{"compound": "W2Re intermetallic", "space_group": "Cmmm", "method": "r²SCAN", "V/N [Å3/atom]": 16}